First-principles data

At the DFT-HSE06 level, BiSbTe2O7 in C2 shows a calculated energy gap of 3.68 eV.

According to DFT-r2SCAN, Bi_W (next to 6 Se) in S1 Se3 Ta1 W1 in P3m1 (sublattice concentration 1/6) (remark: doubtful: it includes the strain energy of another functional's geometry) has an energy of substitution of 4.18 eV.

At the SevenNet-l3i5 (machine-learned potential) level, Zn6Te5Se in I222 shows a mean atomic volume of 25.8 Å³/atom.

According to DFT-r2SCAN, a neutral S vacancy (site 3 of 5) in Pb7S5SeTe in Cm (42-atom cell) has a mean outward relaxation of the nearest neighbours around the defect of -0.088 Å and a largest atomic shift in the host crystal of 0.185 Å.